Q: What does LAK with a full core hole on r²SCAN geometries give for an O atom (neighbours Zn at 1.99 Å (which has 4 O), In at 2.14 Å (5 O), In at 2.30 Å (5 O), In at 2.39 Å (4 O); 2.97 Å from the defect) at an O vacancy (charge 0; the missing O was bonded to 3 In and 1 Zn; nearest metals Zn at 1.5 Å, In at 2.0 Å, In at 2.4 Å, In at 2.7 Å and In at 3.4 Å) in non-crystalline In–Ga–Zn oxide with [In]:[Ga]:[Zn] = 3:1:2 (remark: such values missed their lab check; a learned potential made the glass; includes a lasting rearrangement of the glass)?
A: The change in oxygen K-edge X-ray absorption onset energy from that of the same atom without the defect is -0.21 eV and the change in oxygen K-edge X-ray absorption centroid energy from that of the same atom without the defect is -0.30 eV.

Task: estimate the LAK on r²SCAN geometries result for an In atom (bonded to 4 O and 1 H; to 5 O without the defect; 2.23 Å from the defect) at an O vacancy holding two H (charge +2; as one H on metal and a hydroxyl; the missing O was bonded to 2 In, 1 Ga and 1 Zn; nearest metals In at 2.1 Å, Zn at 2.2 Å, In at 2.2 Å, Ga at 2.4 Å and Ga at 3.7 Å) in non-crystalline In–Ga–Zn oxide with [In]:[Ga]:[Zn] = 10:1:1 (remark: such values missed their lab check, which had only other elements; a learned potential made the glass).
Answer: ¹¹⁵In C_Q 265 MHz

Q: What does r²SCAN molecular dynamics give for one impact of a neutral 15 eV He atom on clean W(100) (incident along the normal, on a line that passes 0.19 Å from W 1.5 Å below the top and 0.21 Å from W 4.7 Å below the top, slab at 0 K, depths below the host's highest atom, negative above it) (remark: one trajectory, not a mean)?
A: The depth of the impinging particle after 0.5 fs of simulation time is -2.82 Å, the depth of the impinging particle after 2.9 fs of simulation time is -2.17 Å, the depth of the impinging particle after 5.4 fs of simulation time is -1.52 Å, the depth of the impinging particle after 7.9 fs of simulation time is -0.87 Å, the depth of the impinging particle after 10.6 fs of simulation time is -0.23 Å and the depth of the impinging particle after 14.2 fs of simulation time is 0.40 Å.

Task: estimate the ωB97M-V//ωB97X-D3(BJ) result for the gas-phase dissociative ionization e⁻ + GeMe3(OSiH3) → GeMe3 + SiH3O⁺ (rearranged) + 2 e⁻ (remark: not checked against measurements).
Answer: thermochemical threshold at 0 K 10.93 eV

Task: estimate the r²SCAN+rVV10 result for Ru single atom on suspended monolayer h-BN containing a four-atom vacancy cluster (B + 3 nearest neighbours) (remark: this method missed its lab check).
Answer: binding energy at the most stable site, relative to the free atom (positive = bound) 4.33 eV, energy relative to bulk Ru at its deepest site 2.34 eV and lowest-energy-site energy with respect to an adatom on the pristine monolayer -3.45 eV

Q: What does PBE0-D3(BJ)//ωB97X-D3(BJ) give for the gas-phase dissociative electron attachment e⁻ + MoOCl(NEt2) → MoO(NEt2)⁻ + Cl (remark: not checked against measurements; a ground state's spin is unsure)?
A: The thermochemical threshold at 0 K is 3.82 eV.

Q: What does DFT (r2SCAN) give for O_i near the a-HfO2/a-In3GaZn2O8 interface (0.4 Å into the amorphous In3GaZn2O8 from interface 1, bonded to 1 Hf + 1 O + 2 Zn at charge 0, bonded to 2 In + 2 Zn at charge -2, Fermi level at the VBM of amorphous In3GaZn2O8, against O2 molecules) (remark: one site in one model; not converged with the cell's size; not checked against measurements)?
A: The E^f (q = -1) is 1.62 eV and the E^f (q = -2) is 1.91 eV.

Task: estimate the rev-vdW-DF2 result for atomic H overlayer on the Ni-Si co-terminated (111) face of NiSi (lateral cell area: 1.16 nm²) (remark: not checked against measurements).
Answer: E_form per adsorbate (mean, 18.1 nm⁻², H2(g) reference) -0.04 eV